Computed values

SnCo2Fe4Si (P-4m2), Fe-site Ru (RuFe) (13-fold site), 1 out of 16 / GGA-PBEsol / substitution energy: 0.09 eV